Si(111), each top Si atom capped by one F, after adsorption of 3.5 F nm⁻², reaction HF(g) → F(surface) + 1/2 H2(g), cell area 1.15 nm²
functional: rev-vdW-DF2//r²SCAN+rVV10
remark: r2SCAN+rVV10 missed its lab check on metals; a rebuilt layer, which a real surface needn't reach
mean reaction energy (from zero up to this coverage): -0.91 eV

N2* on dmpd-precovered Ru(0001) (1.3 dmpd/nm²), 1.59 nm² cell, dmpd: 2,4-dimethylpentadienyl
functional: rev-vdW-DF2
remark: this method missed its lab check on clean surfaces
adsorption energy (negative if bound): -0.74 eV

amorphous SiO2 with 4.1 OH per nm², reaction O-Si(OMe)3* + H2O → O-Si(OH)(OMe)2* + MeOH (co-reactant's ligand exchange; following O-H* + Si(OMe)4 → O-Si(OMe)3* + MeOH; the grafted Si is bonded to one O of the surface), 1.45 nm² cell
functional: ωB97M-V//r²SCAN+rVV10 with a CCSD(T) cluster correction
remark: r2SCAN+rVV10 missed its lab check on barriers; a higher saddle may lie on the way; one patch of a glass that a learned potential made
activation barrier (from the adsorbed state): 1.18 eV
transition-state energy (relative to the separated reactants): 0.75 eV
reverse barrier (from the adsorbed products): 0.80 eV

In-Ga-Zn oxide (amorphous, 1:4:1 metal atomic ratio), 12 In atoms, quenched structure 3, no defects
functional: LAK on r²SCAN geometries
remark: such values missed their lab check, which had only other elements; a learned potential made the glass
mean size of the quadrupole coupling C_Q of ¹¹⁵In (over all): 205 MHz
mean size of the quadrupole coupling C_Q of ¹¹⁵In (over the 8 bonded to 5 O): 243 MHz
mean size of the quadrupole coupling C_Q of ¹¹⁵In (over the 4 bonded to 6 O): 130 MHz

polar Pca2₁ phase of ZrO2 with 3.12 cat.% Sc and H on 1.56% of anion sites, cell relaxed to zero stress, single Zr31ScO63H SQS, all units switched together via the tetragonal structure
functional: r²SCAN+rVV10
volume per cation site (at the transition state): 33.89 Å³
theoretical band gap (at the transition state): 4.54 eV

amorphous In-Ga-Zn oxide (In:Ga:Zn = 2:1:2), O atom (of a hydroxyl; neighbours Zn at 2.04 Å (which has 5 O), Zn at 2.08 Å (4 O), In at 2.26 Å (5 O); H at 0.989 Å; 0.99 Å from the defect) at interstitial H (charge -1; as a hydroxyl; nearest metals Zn at 2.4 Å, Zn at 2.5 Å, In at 2.7 Å, In at 2.9 Å and In at 3.0 Å)
functional: LAK on r²SCAN geometries
remark: such values missed their lab check; a learned potential made the glass; it may ionize in a larger cell; metals trap two of the electrons, and in HSE06 such forms are almost never as stable as charge +1; includes a lasting rearrangement of the glass
quadrupole coupling C_Q of ¹⁷O: -4.32 MHz
field-gradient asymmetry η: 0.37

gas-phase dissociative electron attachment e⁻ + Fe(CO)3(NCMe) → Fe(CO)2(NCMe)⁻ + CO, NCMe: acetonitrile
functional: ωB97M-V//ωB97X-D3(BJ)
remark: not checked against measurements; spin-contaminated
thermochemical threshold energy at 0 K: -0.26 eV

N on O's site in amorphous In-Ga-Zn oxide (In:Ga:Zn = 5:1:6), charge 0, with N bonded to Zn at 1.81 Å, Ga at 1.87 Å, In at 2.12 Å
functional: r²SCAN
remark: a learned potential made the glass
Bader charge of that N: -1.14 e